Computed values

## P6_3/mmc Zr (10-10)/4H SiC (11-20) interface
r2SCAN+rVV10 results
remark: this method failed a lab check: work of separation
work of separation: 4.22 J/m²